DFT results

one Re atom on free-standing graphene with a six-atom hole (one ring) whose 6 rim atoms each carry one H, where it lands; r2SCAN+rVV10 (remark: this method missed its lab check); d⊥ from the sheet mid-plane 1.76 Å
SiO2(101) (α-cristobalite, single SiOH: 4.9 nm⁻²), C atom (in C6H19HfInN3O2; bonded to 3 H and N; 1.3 Å above the adsorbate-free surface's top heavy atom) of the adsorbed product of the step In-O-H* + Hf(NMe2)4 → In-O-Hf(NMe2)3* + HNMe2 (earlier: InMe3 binds at O-H and loses Me as CH4, then H2O replaces the grafted group's Me with OH, releasing CH4 (twice)), adsorption density 0.61 nm⁻²; r2SCAN ΔSCF on r2SCAN+rVV10 geometries (remark: not checked against measurements; the product may have lower forms); C 1s CLS vs. the C site with one N and 3 H as bonded neighbours in gas-phase TDMAHf -0.09 eV; initial-state contribution to the C 1s core-level shift relative to C bonded to 3 H and N in gas-phase Hf(NMe2)4 0.59 eV; final-state contribution to the C 1s binding energy shift relative to C bonded to 3 H and N in gas-phase Hf(NMe2)4 -0.68 eV
polar orthorhombic HfO2 (space group 29) with cation-site Co at 9.38% and compensating O vacancies on 4.69% of the O sublattice, zero stress, single Hf29Co3O61 SQS, single domain, axis 1 ∥ long axis, axis 3 ∥ P (fluorite reference); r2SCAN+rVV10 (remark: not checked against measurements); elastic stiffness constant C11 346 GPa; elastic stiffness constant C22 375 GPa; elastic stiffness constant C33 377 GPa; elastic stiffness constant C23 129 GPa; elastic stiffness constant C13 117 GPa; elastic stiffness constant C12 142 GPa
bond scission of adsorbed CH2C that gives CHC* and H* on ruthenium (0001); optB88-vdW//rev-vdW-DF2 (remark: the same calculation in rev-vdW-DF2 missed its lab check); activation energy (Ea) relative to the adsorbed reactant state 0.94 eV